DFT results

GGA-PBE run on HfZr2N3 (space group P-3m1), Na substituting for Hf, 25% Na finished: N(E) within ~0.4 eV of E_F = 0.276 states/eV per atom
AM05 run on triclinic Hf3WO8 (space group P1) finished: N(E) within ~0.4 eV of E_F = 0.401 states/eV per atom